DFT results

We ran r2SCAN on cleavage fracture on (100) planes in carbon [Fd-3m] (cleaved between atomic layers spaced 0.89 Å apart) (remark: not checked against measurements) and found that its relaxed cleavage energy (sum over both faces, 1×1 cell) is 17.81 J/m^2, its sum of the unrelaxed surface energies of the two cleavage faces (γ_1 + γ_2) is 18.55 J/m^2, its σ_max of the rigid traction–separation curve is 222.7 GPa, its critical opening δ_c at peak cohesive stress is 0.6 Å and its unrelaxed work of separation per bond broken is 3.66 eV.
When cleavage fracture on (100) planes in cobalt disilicide [Fm-3m] (fluorite-type structure, with a stepped cut in a cell of 5.31 × 5.31 Å) is calculated with PBEsol on rescaled r²SCAN geometries (remark: not checked against measurements; may be of another magnetic state), the relaxed work of separation W_sep for the lowest-energy structure found with r2SCAN (both surfaces combined) is 5.12 J/m^2.
When cleavage fracture on (10-11) planes in silicon nitride [P6_3/m] (β-Si3N4-type structure, cut between atomic planes 0.26 Å apart, with N outermost on both sides) is calculated with PBEsol on rescaled r²SCAN geometries (remark: not checked against measurements; may depend on the slab's thickness), the relaxed cleavage energy (sum over both faces, 1×1 cell) is 5.79 J/m^2.
We ran r2SCAN on cleavage fracture on (100) planes in table salt [Fm-3m] (cleaved between atomic layers 2.80 Å apart, each surface terminated by both Na and Cl) (remark: not checked against measurements) and found that its relaxed cleavage energy (sum over both faces, 1×1 cell) is 0.413 J/m^2, its sum of the unrelaxed surface energies of the two cleavage faces (γ_1 + γ_2) is 0.428 J/m^2, its σ_max of the rigid traction–separation curve is 3.51 GPa, its critical opening δ_c at peak cohesive stress is 0.45 Å and its unrelaxed work of separation per bond broken is 0.21 eV.
When cleavage fracture on (10-10) planes in ruthenium metal [P6_3/mmc] (cleaved between atomic layers spaced 1.56 Å apart) is calculated with r2SCAN (remark: not checked against measurements; r2SCAN probably overstates the clean faces' magnetism), the relaxed cleavage energy (sum over both faces, 1×1 cell) is 6.32 J/m^2, the sum of the unrelaxed surface energies of the two cleavage faces (γ_1 + γ_2) is 6.51 J/m^2, the σ_max of the rigid traction–separation curve is 44.2 GPa, the critical opening δ_c at peak cohesive stress is 0.56 Å and the unrelaxed work of separation per bond broken is 0.78 eV.
When cleavage fracture on (110) planes in lead(II) telluride [Fm-3m] (cleaved between atomic layers 2.31 Å apart, each surface terminated by both Pb and Te) is calculated with r²SCAN+rVV10 on r²SCAN geometries (remark: not checked against measurements), the relaxed cleavage energy (sum over both faces, 1×1 cell) is 1.016 J/m^2, the sum of the unrelaxed surface energies of the two cleavage faces (γ_1 + γ_2) is 1.209 J/m^2 and the rigid-block cohesive strength estimated at the separation of maximum traction in r2SCAN is 6.21 GPa.
We ran r2SCAN on cleavage fracture on (110) planes in molybdenum [Im-3m] (cleaved between atomic layers spaced 2.23 Å apart) (remark: not checked against measurements) and found that its relaxed cleavage energy (sum over both faces, 1×1 cell) is 6.02 J/m^2, its sum of the unrelaxed surface energies of the two cleavage faces (γ_1 + γ_2) is 6.20 J/m^2, its σ_max of the rigid traction–separation curve is 39.3 GPa, its critical opening δ_c at peak cohesive stress is 0.6 Å and its unrelaxed work of separation per bond broken is 0.68 eV.
We ran HSE06 on r²SCAN geometries on cleavage fracture on (110) planes in cadmium telluride [F-43m] (cleaved between atomic layers 2.32 Å apart, each surface terminated by both Cd and Te) (remark: not checked against measurements) and found that its relaxed cleavage energy (sum over both faces, 1×1 cell) is 0.483 J/m^2.
We ran PBEsol on (0001) cleavage through a layer of interstitial H in cobalt [P6_3/mmc] (hydrogen sheet concentration 19.12/nm², equivalent to 1 in each primitive planar cell, neutral supercell, split at an interlayer distance of 1.98 Å) (remark: not checked against measurements) and found that its relaxed W_sep (total for the two surfaces) is 3.39 J/m^2.
We ran r²SCAN+rVV10 on r²SCAN geometries on cleavage on the (100) plane of TiN [Fm-3m] (cut between atomic planes 2.12 Å apart, with Ti and N outermost on both sides) (remark: not checked against measurements) and found that its relaxed cleavage energy (sum over both faces, 1×1 cell) is 3.60 J/m^2, its sum of the unrelaxed surface energies of the two cleavage faces (γ_1 + γ_2) is 4.22 J/m^2 and its rigid-block cohesive strength estimated at the separation of maximum traction in r2SCAN is 33.8 GPa.
When cleavage on the (110) plane of AlAs [F-43m] (cut between atomic planes 2.01 Å apart, with Al and As outermost on both sides) is calculated with r²SCAN+rVV10 on r²SCAN geometries (remark: not checked against measurements), the relaxed cleavage energy (sum over both faces, 1×1 cell) is 1.974 J/m^2, the sum of the unrelaxed surface energies of the two cleavage faces (γ_1 + γ_2) is 3.01 J/m^2 and the rigid-block cohesive strength estimated at the separation of maximum traction in r2SCAN is 18.0 GPa.
When cleavage fracture on (-111) planes in gallium(III) oxide [C2/m] (beta gallium oxide type, a longest, b shortest, beta = 104 deg, two oxygen-terminated faces formed by separating atomic layers originally 0.30 Å apart) is calculated with r²SCAN+rVV10 on r²SCAN geometries (remark: not checked against measurements), the relaxed cleavage energy (sum over both faces, 1×1 cell) is 3.51 J/m^2, the sum of the unrelaxed surface energies of the two cleavage faces (γ_1 + γ_2) is 4.72 J/m^2 and the rigid-block cohesive strength estimated at the separation of maximum traction in r2SCAN is 35.3 GPa.
We ran r²SCAN+rVV10 on r²SCAN geometries on cleavage fracture on (001) planes in hafnia [P2_1/c] (baddeleyite structure, axes a < b < c, β = 100°, cut between atomic planes 0.21 Å apart, with O outermost on both sides, reconstructed in a cell of 5.11 × 10.36 Å) (remark: not checked against measurements) and found that its relaxed work of separation W_sep for the lowest-energy structure found with r2SCAN (both surfaces combined) is 3.90 J/m^2.
We ran r2SCAN on cleavage fracture on (100) planes in nickel monosilicide [Pnma] (MnP-type structure, axes b < a < c, cut between atomic planes 0.87 Å apart, with Ni outermost on one side and Si on the other) (remark: not checked against measurements; r2SCAN probably overstates the clean faces' magnetism) and found that its relaxed cleavage energy (sum over both faces, 1×1 cell) is 4.65 J/m^2.
When cleavage along a (111) plane doped with V at Al sites in aluminum [Fm-3m] (vanadium sheet concentration 3.63/nm², equivalent to 1 in every 4 primitive planar cells, neutral supercell, split at an interlayer distance of 2.30 Å) is calculated with RPBE on rescaled r²SCAN geometries (remark: not checked against measurements), the relaxed W_sep (total for the two surfaces) is 1.736 J/m^2.
We ran PBEsol on rescaled r²SCAN geometries on cleavage through a sheet of Si on Cu sites in the (111) plane of Cu [Fm-3m] (4.52 Si per nm² or 1 per 4 primitive cells of the plane, neutral cell, cut between atomic planes 2.06 Å apart) (remark: not checked against measurements) and found that its relaxed W_sep (total for the two surfaces) is 2.98 J/m^2.